* gaseous CrO2(OH)2, name: dihydroxodioxochromium: ωB97X-D3(BJ) q_Hirshfeld(Cr) 0.83 e, Hirshfeld charge on each terminal O atom bonded to the central Cr -0.28 e, Hirshfeld q(OH) per ligand -0.13 e